Calculated properties

Task: estimate the MACE-MPA-0 (machine-learned potential) result for Ta2MoCo9 (R3m) (-0.8% biaxial strain in the (0001) plane).
Answer: E$_{strained}$ − E$_{unstrained}$ 2.303 meV/atom and half-trace of the in-plane stress tensor (compression negative) -3.910 GPa

Task: estimate the rSCAN result for BaSrTi2O6 (Amm2) (remark: doubtful: it includes the strain energy of another functional's geometry).
Answer: total-energy difference E − E(ordered Pmm2) 5.031 meV/atom

Q: What does r²SCAN+D3(BJ) give for Hg$_{3}$SO$_{6}$ (P3$_{1}$21) ((0001) in-plane biaxial strain of +2.4%, no out-of-plane cell relaxation)?
A: The conduction-band effective mass is 0.31 m₀.

Q: What does LDA give for ZnSnO$_{2}$ (P4mm) (remark: without LO-TO splitting)?
A: The highest phonon wavenumber at q = 0 (without LO–TO splitting) is 557 1/cm.

Task: estimate the MACE-MPA-0 (machine-learned potential) result for Lu$_{3}$La$_{3}$Ga$_{2}$O$_{10}$ (Fmm2).
Answer: lowest Γ-point phonon frequency excluding acoustic modes (imaginary reported as negative) -166.2 1/cm

Task: estimate the GW (G₀W₀@PBE) result for Na3P (Fm-3m).
Answer: theoretical smallest valence-to-conduction band gap at the same k-point 1.340 eV

Task: estimate the PBEsol result for Cu3Mg2CdSb4 (P-42m) (at 2 GPa).
Answer: ΔV/V -3.179 %

Task: estimate the LDA result for Ca$_{2}$PCl (P3m1) (remark: doubtful).
Answer: conduction-band effective mass 0.70 m₀

Q: What does revPBE give for Ga$_{7}$P$_{4}$As$_{3}$ (Cm) (remark: doubtful: it includes the strain energy of another functional's geometry)?
A: The heat of formation is -0.36 eV per atom.

Q: What does PBEsol give for Cu$_{2}$FCl (P4/mmm)?
A: The volume is 13.3 Å3/atom.

Q: What does optB86b-vdW give for Ti$_{2}$Mo$_{2}$SeTe$_{7}$ (P3m1)?
A: The theoretical VBM–CBM gap is 0.00 eV.

Q: What does LDA give for Cu4AlSi (P-6m2) (on the lattice of Ni4AlSi)?
A: The mean density of states in a window of roughly ±0.2 eV centred on E$_{F}$ is 0.248 states/eV per atom.

Task: estimate the PBE result for CdMgSTe (R3m) (+2% isotropic strain within the (10$\bar{1}$0) plane) (remark: without LO-TO splitting).
Answer: highest phonon wavenumber at q = 0 (without LO–TO splitting) 254 1/cm

Task: estimate the MACE-MPA-0+D3(BJ) (machine-learned potential) result for La$_{3}$ReO$_{8}$ (Cmcm) (under uniaxial strain of -0.5% in the [100] direction).
Answer: E$_{strained}$ − E$_{unstrained}$ 0.114 meV/atom and σ (uniaxial, tension positive) -0.519 GPa

Task: estimate the optB88-vdW result for WRe$_{3}$Se$_{5}$Te$_{3}$ (P3m1).
Answer: net magnetic moment μ 0.09 μB/atom

Task: estimate the PBE+D3(BJ) result for a sheet of Sb2OTe2 (-0.75% biaxial strain in its plane).
Answer: theoretical VBM–CBM gap 0.85 eV

Task: estimate the HSE06 result for ordered Cs$_{0.75}$Li$_{0.25}$Ge (Pnma).
Answer: theoretical VBM–CBM gap 1.61 eV

Task: estimate the GLLB-SC result for a nanosheet of Pb$_{3}$GeSSe$_{2}$Te (-0.75% uniaxial strain along the shortest lattice vector).
Answer: conduction-band effective mass 0.16 m₀

Q: What does rev-vdW-DF2 give for SnPbSTe (Pmn2$_{1}$) (-1% isotropic strain within the (010) plane)?
A: The lattice parameter a is 4.288 angstrom, the unit-cell edge length b is 12.03 angstrom, the unit-cell parameter c is 4.500 angstrom, the volumetric mass density is 6.946 g cm⁻³, the mean nearest-neighbour distance is 2.840 angstrom and the smallest first-neighbour distance of lead is 2.705 angstrom.

Q: What does PET-OMat-S (machine-learned potential) give for Na$_{2}$MoO$_{4}$ (Fd$\bar{3}$m) (+1% uniaxial deformation along [001], cell otherwise fixed)?
A: The E$_{strained}$ − E$_{unstrained}$ is 0.369 meV/atom and the σ (uniaxial, tension positive) is 0.837 GPa.

Task: estimate the LDA result for Ga$_{2}$YB$_{3}$As$_{6}$ (P3m1).
Answer: heat of formation 0.07 eV per atom

Task: estimate the GFN1-xTB (tight binding) result for Pb$_{2}$SiSe$_{4}$ (P2$_{1}$/c) (-1.5% isotropic strain within the (001) plane).
Answer: E$_{strained}$ − E$_{unstrained}$ 1.405 meV/atom and half-trace of the in-plane stress tensor (compression negative) -0.628 GPa

Task: estimate the HSE06 result for NaMnAs (P4/nmm).
Answer: theoretical VBM–CBM gap 1.53 eV

Q: What does PBEsol give for CrO$_{2}$ (Pbcn)?
A: The mean density of states in a window of roughly ±0.4 eV centred on E$_{F}$ is 0.444 states/eV per atom, the spin polarization ratio near the Fermi energy is 97.95 %, the max. atomic spin moment m$_{s}$ is 1.720 μB and the ΔE relative to the rutile structure is 27.78 meV/atom.